Computed values

Q: What does HSE06 give for Fe incorporated on the Mn sublattice (site 1 of 2) in Cs2Mn3Se4 [Ibam] (on 1 of 12 sublattice sites) (remark: not the ground state)?
A: The calculated widest gap near the Fermi level is 2.314 eV, the calculated gap between filled and empty levels is 2.314 eV, the net spin moment of the cell is 59 μB and the largest spin moment on one atom is 4.591 μB.

Q: What does HSE06 give for Tl incorporated on the In sublattice in Na3Ca3InP4 [P63mc] (on 1 of 4 sublattice sites)?
A: The calculated widest gap near the Fermi level is 1.512 eV and the calculated gap between filled and empty levels is 1.512 eV.

Task: estimate the HSE06 result for a neutral Al antisite on the As site (site 3 of 5) in In2Al3As5 [Cm] (calculated in a cell of 30 atoms).
Answer: calculated widest gap near the Fermi level 0.713 eV and largest spin moment on one atom 0.148 μB

Task: estimate the r²SCAN+SOC result for Ga5Al3P5As3 [Pm].
Answer: calculated widest gap near the Fermi level 0.725 eV and calculated gap between filled and empty levels 0.725 eV

Task: estimate the PBEsol result for a neutral He interstitial in Cd4Al6O12S [I-43m] (46-atom cell).
Answer: calculated widest gap near the Fermi level 2.843 eV and calculated gap between filled and empty levels 2.843 eV

Q: What does mBEEF give for wurtzite-stannite Cu2ZnSiS4?
A: The calculated widest gap near the Fermi level is 1.981 eV and the calculated gap between filled and empty levels is 1.981 eV.
Experimentally, it has a band gap of 3.04 eV (orthorhombic, wurtzite-derived).

Task: estimate the r²SCAN result for AgCuHgGeS4 [I-4].
Answer: calculated widest gap near the Fermi level 0.274 eV and calculated gap between filled and empty levels 0.274 eV

Task: estimate the TASK result for Ti substituting for Y in BaYF5 [P4/mmm] (1 in 4).
Answer: calculated widest gap near the Fermi level 3.910 eV and calculated gap between filled and empty levels 0.645 eV